DFT results

Task: estimate the r2SCAN meta-GGA result for an interfacial O-vacancy–NH complex at the amorphous Al2O3/β-Ga2O3(-201) interface (distance into β-Ga2O3 from interface 1: 1.1 Å) (remark: one site in one model; not checked against measurements).
Answer: E_B vs. free NH radical, positive if bound, constant charge 0 5.23 eV, binding energy (positive if bound) relative to a free NH radical (Fermi level at mid-gap of β-Ga2O3) 5.23 eV and binding energy (positive if bound) relative to a free NH radical (Fermi level at the CBM of β-Ga2O3) 5.23 eV

Q: What does HISS give for an O vacancy with added NH near the interface of orthorhombic Hf0.5Zr0.5O2(100) on amorphous SiO2 (0.3 Å into the orthorhombic Hf0.5Zr0.5O2 from interface 1) (remark: one site in one model; not checked against measurements)?
A: The E_B vs. free NH radical, positive if bound, constant charge +1 is 4.31 eV, the E_B vs. free NH radical, positive if bound, constant charge 0 is 6.50 eV, the E_B vs. free NH radical, positive if bound, constant charge -1 is 6.14 eV, the binding energy (positive if bound) relative to a free NH radical (Fermi level at mid-gap of orthorhombic Hf0.5Zr0.5O2) is 3.86 eV and the binding energy (positive if bound) relative to a free NH radical (Fermi level at the CBM of orthorhombic Hf0.5Zr0.5O2) is 5.49 eV.

Task: estimate the HSE06 hybrid DFT result for an O vacancy with added NH near the interface of amorphous Al2O3 on ZnO(11-20) (at a depth of 0.5 Å in amorphous Al2O3 from interface 1) (remark: one site in one model; not checked against measurements).
Answer: E_B vs. free NH radical, positive if bound, constant charge 0 5.94 eV

Q: What does HISS give for an O vacancy with added NH near the interface of monoclinic HfO2(001) on amorphous SiO2 (0.7 Å into the monoclinic HfO2 from interface 1) (remark: one site in one model; the passivant doesn't stay bonded at the defect; includes a wider rearrangement of the stack; not checked against measurements)?
A: The binding energy (positive if bound) relative to a free NH radical (Fermi level at the VBM of monoclinic HfO2) is 7.09 eV.

Q: What does HISS give for an O vacancy with added NH near the a-SiO2/a-InGaZnO4 interface (at a depth of 0.3 Å in amorphous SiO2 from interface 1) (remark: one site in one model; not checked against measurements)?
A: The E_B vs. free NH radical, positive if bound, constant charge 0 is 6.12 eV and the binding energy relative to an isolated NH radical (positive if bound) with the Fermi level at the conduction band minimum of amorphous InGaZnO4 is 6.12 eV.

Task: estimate the r2SCAN meta-GGA result for V_O with NH added near the HfO2/Si(001) interface (a-HfO2 region, 0.3 Å from interface 1 (top face of Si(001) facing HfO2)) (remark: one site in one model; a lower structure may be missing; the passivant doesn't stay bonded at the defect; includes a wider rearrangement of the stack; its depth differs with its charge; not checked against measurements).
Answer: E_B vs. free NH radical, positive if bound, constant charge +2 7.36 eV

Task: estimate the r2SCAN meta-GGA result for an O vacancy with added NH near the a-HfO2/a-InGaZn4O7 interface (at a depth of 0.2 Å in amorphous HfO2 from interface 1) (remark: one site in one model; the defect moves or rebonds away from this site; a lower structure may be missing; the passivant doesn't stay bonded at the defect; a nearby site is lower; a lower state of another sort isn't counted; includes a wider rearrangement of the stack; not checked against measurements).
Answer: E_bind(NH) (relative to the isolated radical, Fermi energy at the VBM of amorphous InGaZn4O7, positive if exothermic) 3.04 eV